First-principles data

Crystal & Case & Method & Remark & Mean ICOHP of the intact back bonds to Ge, Si before the modification (surface Si bonded to 1 F of the added atoms) [eV] & Mean ICOHP of the intact back bonds to Ge, Si after the modification (surface Si bonded to 1 F of the added atoms) [eV] \\
\hline
Si$_{0.5}$Ge$_{0.5}$(100)-(2×1) with one H per dimer atom, after substituting F for 0.8 H per nm² & surface area of 1.23 nm² per cell & r2SCAN+rVV10 & from a provisional projection; one random arrangement of the alloy & -5.32 & -5.45 \\